First-principles data

compound & case & theory & remark & transition level above valence band of InP (0/-1) [eV] \\
\hline
interstitial H near the interface of Al2O3 on In-terminated InP(001) & 1.7 Å into the InP from interface 2, the lower cation-terminated (001) face of InP against Al2O3, bonded to 1 P at charge +1, bonded to 1 P at charge -1 & HISS & one site in one model; a metastable level in HSE06; its depth differs with its charge; the same calculation in HSE06 missed its lab check & 1.57 \\